DFT results

crystal & space group & system & functional & remark & result & experiment \\
\hline
monoclinic ordered In$_{0.5}$Al$_{0.5}$GaO$_3$ & Cm, #8 & - & DFT-PBEsol & - & CBM effective mass 0.25 m_0 & - \\
cubic ordered Ba$_{0.5}$Ca$_{0.5}$RuO$_3$ & Fm$\bar{3}$m, #225 & - & MACE-MPA-0 (machine-learned potential) & - & modulus of rigidity (Hill average) 56.33 GPa; Hill-averaged Young's modulus 152.0 GPa; ω$_{max}$(Γ) of the simulation cell 644.0 1/cm; polycrystalline Poisson's ratio ν (Hill average) 0.349; polycrystalline longitudinal sound velocity 6.287 km/s; polycrystalline shear wave velocity 3.025 km/s & - \\
rhombohedral BiSbSe$_2$Te & R3m, #160 & substitutional As on the Te site, 25% As & WC & - & computed ε(lowest unoccupied) − ε(highest occupied) 0.000 eV & - \\
cubic SnOS & P2$_1$3, #198 & (001)-oriented surface, 11.5 Å film & DFT (LDA) & - & surface formation energy 0.9 J/m^2 & - \\
trigonal ordered Sn$_{0.125}$Ge$_{0.75}$Si$_{0.125}$ & P3m1, #156 & substitutional Ga on the Sn site, 1 in 4 & r2SCAN+rVV10 & doubtful & electronic DOS in a window of about ±0.4 eV centered on the Fermi energy 0.073 states/eV per atom & - \\
Cd5S2SeTe2 & Cm & neutral Li interstitial, 30-atom cell & PBEsol0 & - & computed widest gap in the density of states around E$_F$ 0.644 eV; computed ε(lowest unoccupied) − ε(highest occupied) 0.000 eV & - \\
rhombohedral MgSnCS & R3m, #160 & (11$\bar{2}$0)-oriented surface, 5.7 Å film & DFT (LDA) & - & surface formation energy -0.1 J/m^2 & - \\
trigonal LiCrPBr & P3m1, #156 & substitutional S on the Br site, 1 in 9 & DFT-PBEsol & - & substitution energy E$_{sub}$ 0.1 eV & - \\
PtBi2 & I4/mmm & (100) surface, 8.5 Å film & DFT-PBE & - & electronic DOS in a window of about ±0.2 eV centered on the Fermi energy 0.555 states/eV per atom & - \\
orthorhombic Cd$_2$Ca$_2$AsPCl$_2$ & Pmm2, #25 & - & PET-OMat-S+D3(BJ) (machine-learned potential) & - & mixing enthalpy with respect to P$\bar{6}$m2 CdCaAsCl and P$\bar{6}$m2 CdCaPCl -0.134 meV/atom & - \\
monoclinic ordered W$_{0.5}$Mo$_{0.5}$Si$_2$ & C2/m, #12 & (100)-oriented surface, 3.9 Å film & DFT-PBE & - & surface formation energy 2.3 J/m^2 & - \\
monoclinic ordered GeSb$_2$Se$_{0.5}$Te$_{3.5}$ & Cm, #8 & - & GLLB-SC & - & computed E$_g$ 0.4 eV & - \\
Al2Cu & P-3m1 & (0001) surface, 18.7 Å film & DFT-r2SCAN & - & computed E$_g$ 0.0 eV & bulk Al2Cu (Al2Cu type, I4/mcm): band gap 0 eV (a metal, no gap) \\
YIn2Ga9N12 & P1 & neutral N vacancy (site 12 of 12), 24-atom cell & DFT (LDA) & - & computed widest gap in the density of states around E$_F$ 0.721 eV; computed ε(lowest unoccupied) − ε(highest occupied) 0.000 eV & - \\
rhombohedral PbSnTe$_3$ & R3m, #160 & - & DFT-PBE & - & cell volume per atom 33 Å^3/atom & - \\
CuIr3 & Pm-3m & - & DFT-PBEsol & - & enthalpy of formation 0.2 eV atom⁻¹ & - \\